DFT results

We ran DFT (r2SCAN) on monoclinic Ca2ZnSb2 (C2/m, No. 12) and found that its distance from zinc to the closest atom in its first coordination shell is 2.686 Å and its longest Zn bond length in the first coordination shell is 3.121 Å. When monoclinic ordered Mg0.8Zn0.2Se0.2Te0.8 (Cm, No. 8) is calculated with hybrid DFT (HSE06), the distance from zinc to the closest atom in its first coordination shell is 2.498 Å and the longest Zn bond length in the first coordination shell is 2.686 Å. We ran DFT (r2SCAN) on monoclinic ZnAlInS2Te2 (C2, No. 5) and found that its distance from zinc to the closest atom in its first coordination shell is 2.377 Å and its longest Zn bond length in the first coordination shell is 2.653 Å. When FeZn13 (C2/m) is calculated with DFT (r2SCAN), the distance from zinc to the closest atom in its first coordination shell is 2.499 Å and the longest Zn bond length in the first coordination shell is 3.124 Å. We ran DFT (r2SCAN) on Ba2ZnAl (Imm2) (remark: doubtful: the k-mesh, or the interpolation on it, may be too coarse) and found that its distance from zinc to the closest atom in its first coordination shell is 2.565 Å and its longest Zn bond length in the first coordination shell is 2.565 Å. When monoclinic Ag2ZnSnSTe3 (Cm, No. 8) is calculated with DFT (PBEsol), the distance from zinc to the closest atom in its first coordination shell is 2.353 Å and the longest Zn bond length in the first coordination shell is 2.680 Å. We ran DFT (r2SCAN) on monoclinic Cd3Zn3SeTe5 (P2/m, No. 10) and found that its distance from zinc to the closest atom in its first coordination shell is 2.675 Å and its longest Zn bond length in the first coordination shell is 3.236 Å. We ran r2SCAN+rVV10 on monoclinic C4H10Cl2N10Zn (C2/c, No. 15) and found that its distance from zinc to the closest atom in its first coordination shell is 1.996 Å and its longest Zn bond length in the first coordination shell is 1.996 Å.